Crystal	System	Functional	Remark	²⁵Mg quadrupolar coupling constant CQ [MHz]	ηQ	Spin density integrated over the atom's Voronoi cell [electrons]
rocksalt magnesium monoxide	H–H defect pair (H_i–H_i), charge -1, spin 1/2, about D2h symmetry, nucleus: Mg with 6 O at 2.05 to 2.12 Å, 3.88 Å from the atom with the most spin, mean of 4 alike	HSE06	this charge is never the stable one	-1.88	0.00	0.001